| formula | symmetry | system | functional | result |
|---|---|---|---|---|
| Sc2TiN3 | Cmmm | - | r2SCAN-L | density of states within about 0.4 eV of the Fermi level 0.230 states/eV per atom |
| As8Te3 | R-3m | -3% equibiaxial strain in (0001) | rev-vdW-DF2 | density of states within about 0.4 eV of the Fermi level 0.237 states/eV per atom; energy relative to the unstrained cell 14.20 meV/atom; mean in-plane stress, positive in tension -2.950 GPa |
| Mo3GaC2 | P63/mmc | - | SOGGA | density of states within about 0.4 eV of the Fermi level 0.648 states/eV per atom |
| Ta6CAs5 | Amm2 | - | r2SCAN | density of states within about 0.4 eV of the Fermi level 0.532 states/eV per atom |
| Mg4BC | P-3m1 | ordered, space group P-3m1, 0% unlike pairs | HSE12s | density of states within about 0.4 eV of the Fermi level 0.223 states/eV per atom |
| FePd3Pt5 | Imm2 | ferromagnetic (001) planes stacked antiferromagnetically | HSE06 | density of states within about 0.4 eV of the Fermi level 0.602 states/eV per atom; largest spin moment on one atom 3.875 μB |
| Ta7Pt6 | R-3m | - | LDA | density of states within about 0.4 eV of the Fermi level 0.732 states/eV per atom |
| TaWSn2S8 | P3m1 | - | rVV10 | density of states within about 0.4 eV of the Fermi level 0.277 states/eV per atom |
| Ta4CoNi | Cccm | - | LDA | density of states within about 0.4 eV of the Fermi level 0.920 states/eV per atom |
| Ta2WFe | P4/mmm | NM calculation | r2SCAN | density of states within about 0.4 eV of the Fermi level 0.709 states/eV per atom |
| Nb2CrMn3Ni6 | C2/m | with the lattice vectors of Nb2CrMn3Ru6 | HISS | density of states within about 0.4 eV of the Fermi level 0.261 states/eV per atom; spin polarisation near the Fermi level 14.14 %; largest spin moment on one atom 4.319 μB |
| Ni2InSn3 | P42/mcm | - | r2SCAN | density of states within about 0.4 eV of the Fermi level 0.339 states/eV per atom; energy relative to the Pn-3m order 5.863 meV/atom |
| Co2Pt | C2/m | NM calculation | LDA | density of states within about 0.4 eV of the Fermi level 2.167 states/eV per atom |
| TaPt3Se8 | C2/m | -0.8% uniaxial strain along [001] | HSE06+D3(BJ) | density of states within about 0.4 eV of the Fermi level 0.224 states/eV per atom; energy relative to the unstrained cell 0.436 meV/atom; uniaxial stress, positive in tension -0.866 GPa |
| FeIr3 | Pm-3m | +0.8% [001] uniaxial strain | LDA | density of states within about 0.4 eV of the Fermi level 1.114 states/eV per atom; largest spin moment on one atom 2.146 μB |
| ordered TiSe1.2Te0.8 | P-3m1 | - | r2SCAN+rVV10 | density of states within about 0.4 eV of the Fermi level 0.421 states/eV per atom; shear modulus (Hill average) 21.51 GPa; Young's modulus (Hill average) 53.09 GPa; elastic constant C11 99.09 GPa; elastic constant C12 24.40 GPa; elastic constant C13 12.84 GPa |